{"compound": "IrB", "space_group": "I41md", "system": "(103) surface", "method": "r²SCAN", "γ_surf [J m⁻²]": 1.83}
{"compound": "FrRaHgSb(111) surface", "space_group": "F-43m, cubic", "method": "r²SCAN", "γ_surf [J m⁻²]": 0.24}
{"compound": "CoNi3Si8", "space_group": "Pm-3m", "system": "(110) surface, no spin", "method": "r²SCAN", "γ_surf [J m⁻²]": 1.51}
{"compound": "WMoS8", "space_group": "P-1", "system": "(001) surface", "method": "r2SCAN+D4", "γ_surf [J m⁻²]": 0.09}
{"compound": "Ni5Pt2", "space_group": "C2/m", "system": "(112) surface", "method": "r²SCAN", "γ_surf [J m⁻²]": 1.88}
{"compound": "ZrNb3Mn6Si2", "space_group": "P3m1", "system": "(10-12) surface", "method": "r²SCAN", "γ_surf [J m⁻²]": 2.44}
{"compound": "WNi2B2(20-3) surface", "space_group": "C2/m, monoclinic", "system": "no spin", "method": "GGA-PBEsol", "γ_surf [J m⁻²]": 2.82}
{"compound": "Zr3TaOs3Si2(30-31) surface", "space_group": "P-62m, hexagonal", "method": "r²SCAN", "remark": "perhaps lowered by a distortion", "γ_surf [J m⁻²]": 2.58}